{"formula": "amorphous phase of In-Ga-Zn-O with 1:2:1 cation stoichiometry", "case": "In atom (with a share of the trapped electrons; neighbours O at 2.22, 2.23 and 2.45 Å; nearest metal Ga at 2.95 Å; 2.9 Å from the defect) at interstitial H (charge -1; as a hydroxyl; nearest metals Ga at 2.3 Å, In at 2.5 Å, Ga at 2.6 Å, In at 2.8 Å and Ga at 2.9 Å)", "xc": "HSE06 on r²SCAN geometries", "remark": "such values missed their lab check, which had only other elements; a learned potential made the glass; it may ionize in a larger cell; metals trap two of the electrons, and in HSE06 such forms are almost never as stable as charge +1; includes a lasting rearrangement of the glass", "quadrupole coupling C_Q of ¹¹⁵In [MHz]": 257, "field-gradient asymmetry η": 0.54}
{"formula": "isolated neutral Na–Ta diatomic system", "case": "classical trajectories on the repulsive branch of the lowest potential curve found, at the stated c.m. energy", "xc": "scalar-relativistic LDA", "remark": "not checked against measurements", "momentum-transfer cross section (at 100 eV) [Å²]": 3.54, "momentum-transfer cross section (at 300 eV) [Å²]": 2.06, "momentum-transfer cross section (at 1000 eV) [Å²]": 1.07, "momentum-transfer cross section (at 3000 eV) [Å²]": 0.540}
{"formula": "0°-aligned heterobilayer with a WSe₂ bottom layer, a MoSe₂ top layer and the stacking sequence AbA CaC", "case": "first letter is the lowest site, anion sites in capitals, strained into a common cell, applied E_⊥ = D/ε_0, positive toward the top layer, atoms fixed", "xc": "r²SCAN+rVV10", "remark": "not checked against measurements", "energy relative to AbA BcB stacking at -2 V/nm [meV per unit cell]": 2.05, "energy relative to AbA BcB stacking at -1 V/nm [meV per unit cell]": 1.55, "energy relative to AbA BcB stacking at -0.4 V/nm [meV per unit cell]": 1.25, "energy relative to AbA BcB stacking at 0 V/nm [meV per unit cell]": 1.05, "energy relative to AbA BcB stacking at 0.4 V/nm [meV per unit cell]": 0.85, "energy relative to AbA BcB stacking at 1 V/nm [meV per unit cell]": 0.55}
{"formula": "aqueous cleavage of the Sn-O bond of Sn(OH)3-OGa(OH)2(H2O) (a cluster model of an oxide of In, Ga, Zn or Sn, such as IGZO or ITO) by oxalic acid", "case": "3 additional explicit waters, etchant concentration 1 mol/L, via initial coordination of the entering group to the metal", "xc": "ωB97M-V/C-PCM//B3LYP-D4", "remark": "this method missed its lab check; includes the metal's uptake of water; the metal may hold too few waters; forms with a further bridge, which can be much lower, were left out", "Gibbs energy of the product complex relative to the separated reactants (25 °C) [kJ/mol]": -94.3}
{"formula": "amorphous Y2O3", "xc": "r²SCAN on r²SCAN+rVV10 cells", "remark": "a learned potential made the glass", "static dielectric constant": 17.87, "electronic dielectric constant": 3.85}
{"formula": "Ge", "case": "Mo at an interstitial site", "xc": "HSE06 hybrid DFT", "distance from the Mo atom to its nearest neighbour, Ge (charge +1) [Å]": 2.47, "distance from the Mo atom to its nearest neighbour, Ge (charge 0) [Å]": 2.46}
{"formula": "Cl-substituted anatase TiO₂(101), with 1.7 O/nm² of the initially bare surface replaced by 2 Cl per O", "case": "reaction O(surface) + 2 HCl(g) → 2 Cl(surface) + H2O(g), 1.16 nm^2 surface supercell", "xc": "RPBE//r²SCAN+rVV10", "remark": "not checked against measurements", "mean reaction energy (from zero up to this coverage) [eV]": -0.36, "mean reaction energy (from 0.9 per nm² up to this coverage) [eV]": -0.35}
{"formula": "amorphous phase of In-Ga-Zn-O with 4:1:1 cation stoichiometry", "case": "O atom (neighbours Ga at 1.95 Å (which has 5 O), In at 2.15 Å (6 O), In at 2.19 Å (5 O), In at 2.31 Å (6 O)), non-defective cell, melt-quench realization 2, spectrum broadened by 1 eV, photon energies calibrated using the experimental ZnO peak", "xc": "LAK with a full core hole on r²SCAN geometries", "remark": "such values missed their lab check; a learned potential made the glass", "onset of the O K-edge absorption (where the cross-section reaches 0.25 Mb) [eV]": 532.05, "centroid of the O K-edge absorption (over 528 to 548 eV) [eV]": 538.32, "peak energy of the O K-edge absorption (1st of 2 peaks) [eV]": 533.5, "peak energy of the O K-edge absorption (2nd of 2 peaks) [eV]": 539.0}
{"formula": "TiAl₃", "sg": "I4/mmm, tetragonal", "case": "B bound to the Ti vacancy", "xc": "RPBE on rescaled r²SCAN geometries", "remark": "not checked against measurements; a site further from the vacancy may bind it more", "log10 of the vacancies per host atom needed to trap half of the B (100 °C)": -3.2, "log10 of the vacancies per host atom needed to trap half of the B (400 °C)": -2.5, "log10 of the vacancies per host atom needed to trap half of the B (800 °C)": -2.2}
{"formula": "an isolated pair of neutral Zn and Tc atoms", "case": "lowest electronic state found", "xc": "scalar-relativistic r²SCAN", "energy of the next electron configuration found above the lowest (1.2 Å apart) [eV]": 0.40, "energy of the next electron configuration found above the lowest (1.3 Å apart) [eV]": 0.83, "energy of the next electron configuration found above the lowest (1.4 Å apart) [eV]": 0.01, "energy of the next electron configuration found above the lowest (1.5 Å apart) [eV]": 0.69, "energy of the next electron configuration found above the lowest (1.8 Å apart) [eV]": 0.58, "energy of the next electron configuration found above the lowest (2 Å apart) [eV]": 0.06}
{"formula": "solid W(C8H10)(CO)3 (C8H10 has SMILES Cc1cccc(C)c1)", "case": "molecular crystal, SG P21/m, 2 f.u./primitive cell, hypothetical packing modeled on the Cr analog", "xc": "r²SCAN+rVV10//rev-vdW-DF2", "remark": "the same calculation in rev-vdW-DF2 missed its lab check on differences between like compounds", "static sublimation energy (no vibrations) [kJ/mol]": 121.2, "sublimation enthalpy at 298 K [kJ/mol]": 115.3}
{"formula": "bare monoclinic HfO2(-111)", "case": "ordered monolayer of the carboxylic acid C13H10O2 (R-COOH → RCOO* + H*, R = biphenyl-4-yl, H* on a surface anion)", "xc": "BEEF-vdW on rev-vdW-DF2 geometries", "remark": "not checked against measurements; a small difference, which magnifies errors", "reaction energy per added molecule (on going from 2.29 to 4.58 per nm², negative if favourable) [eV]": -1.6}
{"formula": "diamond cubic Si", "sg": "Fd-3m", "case": "interstitial C next to interstitial H, charge 0, spin 1/2, about C1 symmetry, nucleus: Si with 1 C at 1.89 Å and 3 Si at 2.32 to 2.43 Å, 3.15 Å from the atom with the most spin", "xc": "HSE06 hybrid DFT", "remark": "the isotropic part lacks core polarization", "principal ²⁹Si hyperfine value (smallest in size) [MHz]": -51.0, "principal ²⁹Si hyperfine value (middle in size) [MHz]": -51.8, "principal ²⁹Si hyperfine value (largest in size) [MHz]": -56.2}
{"formula": "a Si vacancy near the interface of Si3N4 on Si(001)", "case": "2.5 Å into the Si from interface 2, at a site bonded to 4 Si", "xc": "HSE06 hybrid DFT", "remark": "one site in one model; this method missed its lab check", "isotropic Si-29 hyperfine coupling of the atom with the most spin (charge state -1) [MHz]": -87.3}
{"formula": "RuO₄ adsorbed on bare rutile-phase SnO₂(110)", "case": "intact molecule, surface coverage 0.78 nm^-2", "xc": "r²SCAN+rVV10", "remark": "not checked against measurements; depends on the slab's thickness", "adsorption energy (negative if bound) [eV]": -1.39}
{"formula": "the Al adatom on Ca-terminated C15 Al2Ca(111)", "case": "top atoms shifted to the lowest form found in the cut's own cell", "xc": "PBEsol + transition-state theory with r²SCAN vibrations", "remark": "the same calculation in r2SCAN missed its lab check on pure metals' adatoms; this form of the face wouldn't be stable in equilibrium", "log10 of the defect's own diffusion coefficient in cm²/s at 300 °C": -6.8, "log10 of the surface mass-transport diffusivity δD in cm³/s at 100 °C (stoichiometric crystal)": -31.5, "log10 of the surface mass-transport diffusivity δD in cm³/s at 300 °C (stoichiometric crystal)": -23.6, "log10 of the surface mass-transport diffusivity δD in cm³/s at 400 °C (stoichiometric crystal)": -21.4}